Simulation summary

ωB97M-V/SMD//B3LYP-D4 gives the aqueous cleavage of the Si-O bond of Si(OSi(OH)3)2F-OSi(OH)3 (a cluster model of SiO2) by F⁻ (plus 3 explicit H2O, etchant conc. 1 M, proceeding associatively) (remark: this method missed its lab check; in ωB97M-V/SMD it lies below a neighboring minimum, so is no barrier from that side) an activation free energy from the separated reactants to the first transition state (Si–F bond formation) at 25 °C of 12.8 kJ mol⁻¹.
HSE06-D3//r²SCAN+rVV10 predicts that atomic O adsorbed on α-quartz SiO2(0001) with 9.7 geminal silanols per nm² (coverage 0.70 per nm²) (remark: the same calculation in r2SCAN+rVV10 missed its lab check; at best metastable, as a reacted form is lower in r2SCAN+rVV10; a bond of the surface opens) has an adsorption energy (negative if bound) of -0.85 eV and an energy of adsorption from half an isolated O2 molecule of 1.87 eV.
ωB97M-V/C-PCM//B3LYP-D4 predicts that Hf–O bond cleavage in Hf(OH)3-OHf(OH)3 (a cluster model of HfO2) by H3PO4 in aqueous solution (3 additional explicit water molecules, 1 M etchant, pathway in which the metal first binds the incoming group) (remark: this method missed its lab check; the change with temperature is unreliable; a lower path may exist; the metal has fewer neighbors than in many solids, so may react far more easily than its film; the metal may hold too few waters; ωB97M-V's barriers on metals are below measured ones; forms with a further bridge, which can be much lower, were left out) has a log10 of the reaction rate per bond in 1/s from the Eyring equation at 80 °C with 1 M etchant of 2.4 and a log10 of the reaction rate per bond in 1/s from the Eyring equation at 160 °C with 1 M etchant of 4.4.
transition-state theory on r²SCAN+rVV10 gives the reaction O-H* + SiH3(NSi2H6) → O-SiH3* + disilazane (first ligand exchange) on hydroxyl-covered α-Al2O3(0001) surface bearing 15.3 bridging OH groups nm⁻² (surface cell area 1.37 nm²) (remark: this method missed its lab check on barriers) a common logarithm of the rate constant in s⁻¹ for the adsorbed reactant to cross the barrier at 100 °C of 2.4, a common logarithm of the rate constant in s⁻¹ for the adsorbed reactant to cross the barrier at 200 °C of 4.4, a common logarithm of the rate constant in s⁻¹ for the adsorbed reactant to cross the barrier at 300 °C of 5.6 and a common logarithm of the rate constant in s⁻¹ for the adsorbed reactant to cross the barrier at 400 °C of 6.5.
DFT-r2SCAN predicts that Re incorporated on the Hf sublattice in monoclinic HfO2 in P21/c, No. 14 (spin state with total moment 1 μB for defect charge -2 and 0 μB for defect charge -3, metastable form of the defect at charge -2) (remark: one charge is never the lowest (negative U); this method missed its lab check) has a (2−/3−) defect level above the top of the valence band of 4.01 eV and a (2−/3−) defect level below the bottom of the conduction band of 0.57 eV.
transition-state theory on HSE06-D3(BJ)//r²SCAN+rVV10 gives the reaction O-H* + Hf(OtBu)4 → O-Hf(OtBu)3* + tBuOH (Hf(OtBu)4 = tetrakis(tert-butoxo)hafnium) on a-Ta2O5 with a surface OH coverage of 4.7 per nm² (10 Pa gas pressure, 1.27 nm² cell) (remark: not checked against measurements; one patch of a glass that a learned potential made; the slab has a lower form) an E_a for desorption of the gaseous product (Arrhenius, 250 °C) of 0.79 eV and a log10 of the desorption rate constant of the gaseous product in s⁻¹ at 250 °C of 11.5.
ωB97X-D3(BJ) predicts that gaseous Zr(allyl)Cl3⁺ (doublet, cation of: (allyl)trichlorozirconium) has a Zr Hirshfeld charge of 0.71 e, a stockholder (Hirshfeld) charge of the coordinated allyl of 0.51 e, a q_Hirshfeld per Cl atom of -0.07 e, a Hirshfeld ρ_s(Zr) of 0.10, a Hirshfeld spin population on the allyl ligand of 0.82 and a lowest Hirshfeld spin population among the chlorine atoms of 0.00.
DFT-r2SCAN gives an O atom (bonded to 2 In and 1 Zn; to 2 In, 1 Ga and 1 Zn without the defect; 2.33 Å from the defect) at an O vacancy (charge +2; the missing O was bonded to 2 In and 1 Zn; nearest metals Zn at 2.0 Å, In at 2.4 Å, In at 2.5 Å, In at 3.4 Å and In at 3.5 Å) in amorphous In-Ga-Zn oxide (In:Ga:Zn = 5:1:3) (remark: not checked against measurements; a learned potential made the glass; without the cell's charged background, about 0.2 eV higher per unit of positive charge; with the core hole its sign may differ) an initial-state O 1s binding energy relative to the average for oxygen in the defect-free film of -0.01 eV and an initial-state oxygen 1s core-electron binding energy minus that of the same atom without the defect of -0.18 eV.
rev-vdW-DF2 predicts that SiF3I* → SiF2I* + F* on the Si-terminated Mo3Si(110) surface (remark: DFT didn't follow the whole path) has a Si–F distance in the transition state, breaking bond of 1.66 Å, an imaginary frequency of the transition state (magnitude, rigid slab) of 144 cm⁻¹, a net Bader charge on the adsorbate in the activated complex of -0.23 e and a zero-point energy contribution to the forward activation barrier of -0.03 eV.
TASK on r²SCAN geometries gives InGaZnO4:Se (R3m, 2.78% substitution on the O site, [Se] = 1.4×10²¹ cm⁻³) (crystal with Ga and Zn in separate layers, periodic array of neutral dopants, site beside 1 Ga and 3 Zn, at the undoped r2SCAN lattice, site symmetry m, no spin-orbit coupling) (remark: not checked against measurements; another form is close in energy, and other methods may prefer it) a ratio of doped to pristine conduction band velocity where E_F would lie with one electron per dopant, corrected for the array's zone folding of 1.01, an unfolded CB spectral weight at E_F assuming 1 e⁻ per dopant of 96 %, a fraction of conduction-band weight on selenium at the level one electron per dopant would fill to of 1.5 % and a projected weight of the undoped conduction band on the atom to be replaced, at the level one electron per dopant would reach of 1.1 %.
PBE0-D3(BJ) gives the gas-phase reaction Zr(allyl)(NMe2)3 → Zr(NMe2)3 + allyl (remark: not checked against measurements) a DH_298 (bond dissociation enthalpy) of 257.7 kJ mol⁻¹ and a reaction entropy change at 298 K, 1 bar of 175 J/(mol K).
rev-vdW-DF2 gives CH3-covered Rh(111) (1.01 nm² surface supercell) an E_ads per adsorbate at 9.9 nm⁻² (average, negative = bound) of -1.80 eV.
PBE0-D3(BJ)//ωB97X-D3(BJ) predicts that the OsO2⁺ + Cl + 2e⁻ channel in electron ionization of gaseous OsO2Cl (remark: not checked against measurements) has a thermochemical threshold at 0 K of 14.09 eV.
LAK on r²SCAN geometries gives an In atom (bonded to 5 O; 3.86 Å from the defect) at an O vacancy (charge +2; the missing O was bonded to 2 In, 1 Ga and 1 Zn; nearest metals Ga at 1.7 Å, Zn at 2.1 Å, In at 2.4 Å, In at 2.5 Å and In at 3.5 Å) in amorphous In-Ga-Zn-O (In:Ga:Zn = 2:3:1) (remark: such values missed their lab check, which had only other elements; a learned potential made the glass; includes a lasting rearrangement of the glass) a ¹¹⁵In quadrupole coupling C_Q (eQV_zz/h) of 315 MHz.
DFT-r2SCAN predicts that a substitutional chlorine impurity (Cl_O) in an amorphous oxide of In and Zn in the atomic ratio 1:1 (charge +1, as a chloride ion, with Cl bonded to Zn at 2.32 Å, In at 2.67 Å, In at 2.87 Å, In at 2.95 Å) (remark: a learned potential made the glass) has a maximum harmonic wavenumber ν̃_max of the defect atoms, host held fixed of 248 cm⁻¹ and an AIM charge q(Cl) of that atom of -0.67 e.
PBEsol ΔSCF on HSE06 geometries gives the mean line of the regular Zr atoms inside the amorphous ZrO2 in a stack of amorphous ZrO2 on amorphous SiO2 (remark: one small model of the interface) a Zr 3d core-level shift vs. ZrF4 gas (solid BE from the a-ZrO2 VBM, gas BE from the vacuum level) of -10.85 eV.
ωB97M-V//ωB97X-D3(BJ) predicts that the gas-phase protolysis AlH(CH3)2 + CH3OH → AlH(CH3O)(CH3) + CH4 (remark: this method missed its lab check on activation energies) has an enthalpy of activation at 298 K (singlet pathway, from separated reactants) of -21.3 kJ mol⁻¹.
RPBE//rev-vdW-DF2 predicts that SiH2CH3 adsorbate on the silicon-terminated (111) face of TiSi2 in the C54 structure (remark: the same calculation in rev-vdW-DF2 missed its lab check) has a reaction energy to form it from the gases CH4, SiH4 and H2 of 0.34 eV.
ωB97M(2)//PBE0-D3(BJ) gives the gas-phase reaction W(CO)5(N2) → W(CO)5 + N2 (remark: this method missed its lab check) a DH_298 (bond dissociation enthalpy) of 103.0 kJ mol⁻¹.
rev-vdW-DF2 gives the splitting of surface-bound MoO2Br into surface-bound MoO2 and one bromine adatom on the (001) face of beta-Mo2N terminated by molybdenum and nitrogen (remark: the barrier may be too low, as DFT didn't follow the whole path) a Mo–Br distance in the transition state, breaking bond of 3.43 Å, an imaginary frequency of the transition state (magnitude, rigid slab) of 57 cm⁻¹, a net Bader charge on the adsorbate in the activated complex of -1.27 e and a zero-point energy contribution to the forward activation barrier of -0.02 eV.
rev-vdW-DF2 gives *Ti(NH)F2 → *Ti(NH)F + *F on the N/Ti-terminated TiN(100) facet (remark: this method puts whole depositions too far uphill) a reaction energy relative to isolated adsorbed species, without coadsorbate interactions of 0.88 eV.
r²SCAN on r²SCAN+rVV10 geometries predicts that an M-phase (P21/c) ZrO2 (100) film with 6 layers of metal ions and vacuum on both sides (adsorbate density 1 H2O/28 Å² on each face) (remark: the same calculation in r2SCAN+rVV10 missed its lab check) has a surface energy σ (mean of both faces, relative to the crystal and free H2O at 0 K) of 0.7 J/m^2 and a ΔE_ads per H2O vs. the bare slab (exothermic if negative) of -1.739 eV.
r²SCAN+rVV10 gives wurtzite AlN with Zn on 8.33% of the cation sites and Ti on 8.33% of the cation sites (stress-free, one quasi-random Al40Zn4Ti4N48 cell) (remark: not checked against measurements) a cell length a of 3.137 Å and a c-axis length of 4.988 Å.
transition-state theory on r²SCAN+rVV10 predicts that MoO2Cl2 adsorbed on a full inhibitor layer of butanethiol (bound by BuSH → C4H9S* + ½ H2; 6.1 per nm²), less one molecule per cell, on bare copper(111) (10 Pa gas pressure, 1.48 nm² cell) (remark: not checked against measurements; the inhibitors move aside, over an unknown barrier; with estimated vibrations) has a common logarithm of the fraction of sites occupied by the intact molecule at equilibrium at 400 °C, disregarding reactions of -3.8.